Calculations on rhombohedral Cu6Sn (R-3m) with MACE-MPA-0 (machine-learned potential) yield a V/N of 13 Å³/atom.